Task: estimate the ωB97X-D3(BJ) result for an intermediate of the gas-phase ligand exchange NbBr5 + Al(N(CH3)2)3 → Nb(N(CH3)2)Br4 + Al(N(CH3)2)2Br (singlet, with both the old and the new bonds).
Answer: Al–Br separation for the bond created by the reaction 2.42 Å and Mayer bond order for the aluminum–bromine bond established in the course of the reaction 0.59